Task: estimate the PW6B95-D3(BJ)//ωB97X-D3(BJ) result for the reactant complex of the gas-phase ligand exchange MoOCl3 + SiH(CH3)3 → MoH(O)Cl2 + SiCl(CH3)3 (doublet) (remark: not checked against measurements).
Answer: enthalpy at 298 K relative to the separated reactants -53.6 kJ/mol

Q: What does PBE0-D3(BJ)//ωB97X-D3(BJ) give for the reactant complex of the gas-phase reaction Al(CH3CH(CH3)O)(CH3)2 + Si(NH2)4 → Al(NHSi(NH2)3)(CH3)2 + CH3CH(CH3)OH (singlet; second reactant: a molecular model of an amino group; surface modeled: silicon nitride) (remark: not checked against measurements)?
A: The enthalpy at 298 K relative to the separated reactants is -120.4 kJ/mol.

Q: What does ωB97M-V//ωB97X-D3(BJ) give for an intermediate in the gas-phase ligand-exchange reaction Rh(CH<sub>2</sub>CHCH<sub>2</sub>)<sub>3</sub> + Al(CH<sub>3</sub>)<sub>2</sub>Cl → Rh(CH<sub>2</sub>CHCH<sub>2</sub>)<sub>2</sub>Cl + Al(CH<sub>2</sub>CHCH<sub>2</sub>)(CH<sub>3</sub>)<sub>2</sub> (total spin 0, having both the existing and the new bonds) (remark: not checked against measurements)?
A: The enthalpy at 298 K relative to the separated reactants is -42.6 kJ/mol.

Task: estimate the PW6B95-D3(BJ)//ωB97X-D3(BJ) result for the pre-reaction complex of the gas-phase reaction HF + Si(OCH<sub>3</sub>)(OSiH<sub>3</sub>)<sub>3</sub> → CH<sub>3</sub>OH + SiF(OSiH<sub>3</sub>)<sub>3</sub> (singlet; second reactant: a molecular model of a methoxy group; surface modeled: silica) (remark: not checked against measurements).
Answer: enthalpy at 298 K relative to the separated reactants -33.1 kJ/mol

Task: estimate the ωB97M-V//ωB97X-D3(BJ) result for the reactant complex of the gas-phase ligand exchange Ru(EtCp)(dmpd) + Al(CH3)3 → Ru(EtCp)(CH3) + Al(dmpd)(CH3)2 (singlet; dmpd: 2,4-dimethylpentadienyl) (remark: not checked against measurements).
Answer: enthalpy at 298 K relative to the separated reactants -53.9 kJ/mol

Task: estimate the r2SCAN-D4//ωB97X-D3(BJ) result for the reactant complex of the gas-phase reaction Hf(CH3O)3Cp + Si(NH2)4 → Hf(CH3O)3(NH2) + Si(NH2)3(cyclo[CHCHCHCHCH]) (singlet; second reactant: a molecular model of an amino group; surface modeled: silicon nitride) (remark: not checked against measurements).
Answer: enthalpy at 298 K relative to the separated reactants -49.7 kJ/mol

Task: estimate the r2SCAN-D4//ωB97X-D3(BJ) result for the product complex of the gas-phase protolysis WH2Cp2 + HI → WH2CpI + CpH (2S+1 = 1) (remark: not checked against measurements).
Answer: enthalpy at 298 K relative to the separated reactants -29.3 kJ/mol

Task: estimate the ωB97M-V//ωB97X-D3(BJ) result for the reactant complex of the gas-phase ligand exchange Nb(CH3)3Cl2 + AlH3 → NbH(CH3)3Cl + AlH2Cl (singlet) (remark: not checked against measurements).
Answer: enthalpy at 298 K relative to the separated reactants -66.1 kJ/mol

Q: What does ωB97M-V//ωB97X-D3(BJ) give for the reactant complex of the gas-phase reaction MoH2Cp2 + SiF(OSiH3)3 → MoHCp2F + SiH(OSiH3)3 (singlet; second reactant: a molecular model of a fluoride; surface modeled: silica) (remark: not checked against measurements)?
A: The enthalpy at 298 K relative to the separated reactants is -36.9 kJ/mol.

Q: What does PW6B95-D3(BJ)//ωB97X-D3(BJ) give for the post-reaction complex of the ligand exchange WCl<sub>5</sub> + AlI<sub>3</sub> → WCl<sub>4</sub>I + AlClI<sub>2</sub> in the gas phase (doublet spin state) (remark: not checked against measurements; strong spin-orbit coupling is left out)?
A: The enthalpy at 298 K relative to the separated reactants is -124.8 kJ/mol.

Q: What does r2SCAN-D4//ωB97X-D3(BJ) give for an intermediate of the gas-phase ligand exchange MoF6 + AlCl3 → MoClF5 + AlCl2F (singlet, with both the old and the new bonds) (remark: not checked against measurements)?
A: The enthalpy at 298 K relative to the separated reactants is -45.8 kJ/mol.

Q: What does PW6B95-D3(BJ)//ωB97X-D3(BJ) give for the product complex of the gas-phase oxygen transfer RhCl(CO) + N2O → RhOCl(CO) + N2 (triplet state) (remark: not checked against measurements)?
A: The enthalpy at 298 K relative to the separated reactants is -156.4 kJ/mol.

Task: estimate the ωB97M-V//ωB97X-D3(BJ) result for the product complex of the gas-phase reaction Hf(N(CH3)2)3Cp + SiH(NH2)3 → HfH(N(CH3)2)2Cp + Si(NH2)3(N(CH3)2) (singlet; second reactant: a molecular model of a hydride on nitride; surface modeled: silicon nitride) (remark: not checked against measurements).
Answer: enthalpy at 298 K relative to the separated reactants -30.9 kJ/mol

Task: estimate the PW6B95-D3(BJ)//ωB97X-D3(BJ) result for the post-reaction complex of the ligand exchange Si(OCH<sub>3</sub>)<sub>4</sub> + Al(CH<sub>3</sub>)<sub>3</sub> → Si(CH<sub>3</sub>)(OCH<sub>3</sub>)<sub>3</sub> + Al(CH<sub>3</sub>O)(CH<sub>3</sub>)<sub>2</sub> in the gas phase (2S+1 = 1) (remark: not checked against measurements).
Answer: enthalpy at 298 K relative to the separated reactants -123.1 kJ/mol

Q: What does r2SCAN-D4//ωB97X-D3(BJ) give for the post-reaction complex of the ligand exchange Ga(CH<sub>3</sub>)<sub>3</sub> + AlH(CH<sub>3</sub>)<sub>2</sub> → GaH(CH<sub>3</sub>)<sub>2</sub> + Al(CH<sub>3</sub>)<sub>3</sub> in the gas phase (2S+1 = 1) (remark: not checked against measurements)?
A: The enthalpy at 298 K relative to the separated reactants is -111.3 kJ/mol.

Task: estimate the ωB97M-V//ωB97X-D3(BJ) result for the product complex of the gas-phase protolysis MoF6 + N2H4 → Mo(NH2NH)F5 + HF (singlet) (remark: not checked against measurements).
Answer: enthalpy at 298 K relative to the separated reactants -78.8 kJ/mol

Q: What does PBE0-D3(BJ)//ωB97X-D3(BJ) give for the gas-phase complex formed between HfI<sub>4</sub> and Si(OH)(CH<sub>3</sub>)(OSiH<sub>3</sub>)<sub>2</sub> before they react to yield Hf(OSi(CH<sub>3</sub>)(OSiH<sub>3</sub>)<sub>2</sub>)I3 and HI (singlet; second reactant: a molecular model of a silanol beside a methyl; surface modeled: a low-k organosilicate) (remark: not checked against measurements)?
A: The enthalpy at 298 K relative to the separated reactants is -75.9 kJ/mol.

Task: estimate the PW6B95-D3(BJ)//ωB97X-D3(BJ) result for the gas-phase adduct of RhCl(CO) with HI preceding oxidative addition to form RhHClI(CO) (triplet state) (remark: not checked against measurements).
Answer: enthalpy at 298 K relative to the separated reactants -47.7 kJ/mol

Q: What does ωB97M-V//ωB97X-D3(BJ) give for the reactant complex of the gas-phase reaction Si(CH3)2(N(CH3)2)2 + Si(OH)2(OSiH3)2 → Si(CH3)2(N(CH3)2)(OSi(OH)(OSiH3)2) + HN(CH3)2 (singlet; second reactant: a molecular model of a geminal silanol; surface modeled: silica) (remark: not checked against measurements)?
A: The enthalpy at 298 K relative to the separated reactants is -51.5 kJ/mol.

Q: What does PBE0-D3(BJ)//ωB97X-D3(BJ) give for the reactant complex of the gas-phase protolysis Co(tmeda)Cl2 + N2H4 → Co(NH2NH)(tmeda)Cl + HCl (quartet; tmeda: tetramethylethylenediamine) (remark: not checked against measurements)?
A: The enthalpy at 298 K relative to the separated reactants is -67.4 kJ/mol.

Q: What does PBE0-D3(BJ)//ωB97X-D3(BJ) give for the product complex of the gas-phase ligand exchange MoO2Cl2 + Zn(C2H5)2 → MoO2(C2H5)Cl + Zn(C2H5)Cl (singlet) (remark: not checked against measurements)?
A: The enthalpy at 298 K relative to the separated reactants is -99.9 kJ/mol.

Task: estimate the ωB97M-V//ωB97X-D3(BJ) result for the complex between the products CH<sub>3</sub>CHOH and Si(OH)(OSiH<sub>3</sub>)<sub>3</sub> of the gas-phase reaction of CH<sub>3</sub>CH<sub>2</sub>OH with Si(O)(OSiH<sub>3</sub>)<sub>3</sub> (doublet; second reactant: a molecular model of a non-bridging oxygen, which is an Si-O radical; surface modeled: silica) (remark: not checked against measurements).
Answer: enthalpy at 298 K relative to the separated reactants -148.4 kJ/mol

Q: What does PBE0-D3(BJ)//ωB97X-D3(BJ) give for the reactant complex of the gas-phase reaction Ru(dmbd)(CO)2 + Si(NH2)4 → RuH(NHSi(NH2)3)(dmbd)(CO)2 (singlet; second reactant: a molecular model of an amino group; surface modeled: silicon nitride; dmbd: 2,3-dimethylbutadiene) (remark: not checked against measurements)?
A: The enthalpy at 298 K relative to the separated reactants is -111.5 kJ/mol.

Q: What does PW6B95-D3(BJ)//ωB97X-D3(BJ) give for the post-reaction complex of the ligand exchange SiHCl<sub>3</sub> + Al(C<sub>2</sub>H<sub>5</sub>)<sub>3</sub> → SiHCl<sub>2</sub>CH<sub>2</sub>CH<sub>3</sub> + Al(C<sub>2</sub>H<sub>5</sub>)<sub>2</sub>Cl in the gas phase (2S+1 = 1) (remark: not checked against measurements)?
A: The enthalpy at 298 K relative to the separated reactants is -150.2 kJ/mol.

Q: What does ωB97M-V//ωB97X-D3(BJ) give for the precursor complex in the gas-phase ligand metathesis of MoF6 with AlCl3 giving MoClF5 and AlCl2F (spin-zero state) (remark: not checked against measurements)?
A: The enthalpy at 298 K relative to the separated reactants is -42.4 kJ/mol.

Q: What does PW6B95-D3(BJ)//ωB97X-D3(BJ) give for the prereaction complex for the ligand exchange NbI<sub>5</sub>(g) + SiH<sub>3</sub>N(CH<sub>3</sub>)<sub>2</sub>(g) → Nb(N(CH<sub>3</sub>)<sub>2</sub>)I4(g) + SiH<sub>3</sub>I(g) (2S+1 = 1) (remark: not checked against measurements)?
A: The enthalpy at 298 K relative to the separated reactants is -52.6 kJ/mol.

Q: What does r2SCAN-D4//ωB97X-D3(BJ) give for an intermediate of the gas-phase ligand exchange Rh(acac)3 + BH3 → RhH(acac)2 + BH2OC(CH3)(CHC(CH3)(O)) (singlet, with both the old and the new bonds; acac: acetylacetonate) (remark: not checked against measurements)?
A: The enthalpy at 298 K relative to the separated reactants is -83.8 kJ/mol.

Task: estimate the r2SCAN-D4//ωB97X-D3(BJ) result for the post-reaction complex of the ligand exchange WO<sub>2</sub>Cl<sub>2</sub> + AlI<sub>3</sub> → WO<sub>2</sub>ClI + AlClI<sub>2</sub> in the gas phase (2S+1 = 1) (remark: not checked against measurements).
Answer: enthalpy at 298 K relative to the separated reactants -112.4 kJ/mol

Task: estimate the PBE0-D3(BJ)//ωB97X-D3(BJ) result for an intermediate of the gas-phase protolysis Ru(EtCp)(dmpd) + HI → Ru(EtCp)I + Hdmpd (singlet, whose only reacting bonds are the old Ru-C and the new H-C; Hdmpd: 2,4-dimethyl-1,3-pentadiene, dmpd: 2,4-dimethylpentadienyl) (remark: not checked against measurements).
Answer: enthalpy at 298 K relative to the separated reactants -17.6 kJ/mol

Q: What does PBE0-D3(BJ)//ωB97X-D3(BJ) give for the post-reaction complex of the ligand exchange ZnCl<sub>2</sub> + AlI<sub>3</sub> → ZnClI + AlClI<sub>2</sub> in the gas phase (2S+1 = 1) (remark: not checked against measurements)?
A: The enthalpy at 298 K relative to the separated reactants is -157.2 kJ/mol.

Q: What does r2SCAN-D4//ωB97X-D3(BJ) give for the reactant complex of the gas-phase protolysis TiBr4 + H2O2 → Ti(OOH)Br3 + HBr (singlet) (remark: not checked against measurements)?
A: The enthalpy at 298 K relative to the separated reactants is -34.5 kJ/mol.

Q: What does ωB97M-V//ωB97X-D3(BJ) give for the product complex of the gas-phase protolysis Mo(CH2CHCH2)Cp(CO)2 + HI → MoCpI(CO)2 + CH3CHCH2 (2S+1 = 1) (remark: not checked against measurements)?
A: The enthalpy at 298 K relative to the separated reactants is -92.1 kJ/mol.